arsenic incorporated at one Al lattice site 5.4 Å beneath the Al<sub>3</sub>Ti(110) surface (Al-terminated) was studied in RPBE on rescaled rev-vdW-DF2 geometries (remark: the same calculation in rev-vdW-DF2 missed its lab check on pure metals), where its formation energy of substitutional As at the Al site relative to AsH<sub>3</sub>(g) − 3/2 H<sub>2</sub>(g) and Al(s) equals -0.47 eV.

Within DFT-HSE06, Na incorporated on the Hf sublattice (NaHf) in polar orthorhombic HfO<sub>2</sub> in Pca2<sub>1</sub> (μ<sub>i</sub> = μ<sub>i</sub>(pure element) for every species) (remark: a hybrid suits this metal reservoir poorly; not checked against measurements) is found to have a defect formation energy E^f for a mid-gap Fermi level of 6.86 eV, a stable charge state q at midgap E<sub>F</sub> of -3 e, a charge-state -1 formation energy (E<sub>F</sub> at the VB maximum) of 12.94 eV and a charge-state -3 formation energy (E<sub>F</sub> at the VB maximum) of 15.97 eV.

Within DFT-PBEsol, Ta<sub>3</sub>Ca<sub>2</sub>Li<sub>2</sub>O<sub>10</sub> in I4/mmm (cell and coordinates from the r²SCAN meta-GGA) is found to have a ρ₀λ product along a (constant mean free path approximation) of 28.7 ×10⁻¹⁶ Ω m², a (ρ₀λ)_c, constant mean free path of 625 ×10⁻¹⁶ Ω m² and a ratio λ/⟨σ⟩ of mean free path to direction-averaged conductivity (constant λ) of 42.1 ×10⁻¹⁶ Ω m².

Within B3LYP-D4/C-PCM with 12 explicit outer waters, [ScF<sub>6</sub>]³⁻(aq) (octahedral, S = 0) is found to have an average Sc–F bond length of 2.041 angstrom, a hydrogen-bond number N<sub>HB</sub> (donor: solute, acceptor: outer waters) of 0.00 and a count of accepted hydrogen bonds from outer-sphere water of 11.

Within B2GP-PLYP-D3(BJ)//ωB97X-D3(BJ), the electron-attachment-induced cleavage of vapor-phase Al(O)H into neutral AlH and the atomic oxygen anion (remark: not checked against measurements) is found to have a reaction threshold energy from thermochemistry at 0 K of 3.89 eV.

the Σ3 (441)/(225)[1-10] asymmetric tilt grain boundary in CsCl-type NiAl was studied in DFT-r2SCAN (remark: a lower structure may exist), where its smallest distance between two Al atoms equals 2.60 angstrom, its nearest-neighbour Al–Ni spacing (minimum) equals 2.34 angstrom and its smallest distance between two Ni atoms equals 2.37 angstrom.

Within r2SCAN-D4/SMD//B3LYP-D4, Ga–O bond cleavage in GaF<sub>2</sub>(H<sub>2</sub>O)-OGa(OH)<sub>2</sub>(H<sub>2</sub>O) (a cluster model of Ga<sub>2</sub>O<sub>3</sub>) by H<sub>3</sub>PO<sub>4</sub> in aqueous solution (1 M etchant, 3 more waters treated explicitly, bond from the metal to the incoming group forms first) (remark: this method missed its lab check; the metal has fewer neighbors than in many solids, so may react far more easily than its film; the metal may hold too few waters; ωB97M-V's barriers on metals are below measured ones; forms with a further bridge, which can be much lower, were left out) is found to have an overall free-energy barrier ΔG‡ (25 °C, largest climb from the reactants or any earlier minimum) of 39.9 kJ mol⁻¹ and a log10 k (Eyring, per bond, k in s⁻¹, 25 °C, 1 M etchant) of 5.8.

Within B3LYP-D4/C-PCM, the fifth transition state in the aqueous cleavage of the Si-N bond of SiH(NH2)2-NHSiH3 (a cluster model of hydrogen-rich nitride or polysilazane) by HF (3 further explicit waters, etchant at 1 mol/L, associative path; at this point: Si-N breaks and H transfer) is found to have a Si-N bond distance (bond to the leaving group) of 2.588 angstrom and an imaginary frequency magnitude of 119 1/cm.

A Mo atom (bonded to 2 O and 2 Cl, and to 2 Ru and Al of the surface) of intact adsorbed MoO2Cl2 on bare RuAl(110) surface (coverage = 1.00/nm2) was studied in r2SCAN+rVV10 (remark: partly dissociated, with a bond stretched by over 18%; at best metastable, as a reacted form is lower), where its interatomic distance of the Mo-Al bond (adsorbate to substrate) equals 2.94 angstrom and its height above the topmost non-hydrogen atom of the adsorbate-free surface equals 2.2 angstrom.

An O atom (bonded to 4 In; 2.70 Å from the defect) at interstitial H (charge -1; as a hydroxyl; nearest metals In at 2.4 Å, In at 2.5 Å, In at 2.5 Å, In at 2.6 Å and In at 3.1 Å) in amorphous In-Ga-Zn oxide (In:Ga:Zn = 10:1:1) was studied in DFT-r2SCAN (remark: not checked against measurements; a learned potential made the glass; it may ionize in a larger cell; metals trap two of the electrons, and in HSE06 such forms are almost never as stable as charge +1; includes a lasting rearrangement of the glass; without the cell's charged background, about 0.2 eV higher per unit of positive charge; with the core hole its sign may differ), where its initial-state O 1s core-level shift (CLS) from the mean O binding energy in the defect-free film equals 0.18 eV and its defect-induced initial-state shift in the O 1s binding energy of the same atom equals 0.12 eV.

Within RPBE + defect scattering theory, a vanadium interstitial in CoSi<sub>2</sub> in Fm-3m (remark: not checked against measurements) is found to have a dilute-limit defect resistivity per at.% of 10.5 μΩ cm per at.%.

the bond scission of adsorbed CCO that gives C2* and O* on molybdenum (110) was studied in harmonic transition-state theory on RPBE//rev-vdW-DF2, where its log10 of the forward rate constant in s⁻¹ at 200 °C equals 5.4, its log10 of the forward rate constant in s⁻¹ at 300 °C equals 6.7, its log10 of the forward rate constant in s⁻¹ at 400 °C equals 7.6 and its log10(k<sub>rev</sub>/s⁻¹) at 300 °C, per site at unit coverages equals -10.2.